Computed values

bulk diffusion of Ga in Rh by r2SCAN (remark: this method missed its lab check) -> relative energy of substitutional Ga, referenced to the most stable Ga state there 0.00 eV, energy of substitutional Ga paired with an Rh-site vacancy, relative to the lowest-energy Ga state there 1.72 eV